1. adsorbate-free InAs(001)-β2(2×4), neutral Si atom on In's site, lateral cell area of 2.96 nm²: RPBE//r2SCAN+rVV10 (remark: r2SCAN+rVV10 missed its lab check) segregation energy from the sixth atomic layer to the second atomic layer (a fourfold site), negative if favourable -0.04 eV, E_seg, 6th → 2nd atomic layer (3-fold site), negative if favorable 0.31 eV, E_seg, 6th → 4th layer (negative if favorable) -0.13 eV